{"compound": "SrCaPd6Ga", "space_group": "Cm", "method": "r2SCAN meta-GGA", "electronic density of states near the Fermi level (within about 0.4 eV) [states/eV per atom]": 0.341, "G_H [GPa]": 34.99, "VRH Young's modulus [GPa]": 94.36, "Ca2Pd6Ga–Sr2Pd6Ga mixing energy (C2/m endmembers as reference) [meV atom⁻¹]": 3.870, "polycrystalline Poisson's ratio ν (Hill average)": 0.348, "polycrystalline longitudinal sound velocity [km s⁻¹]": 4.256}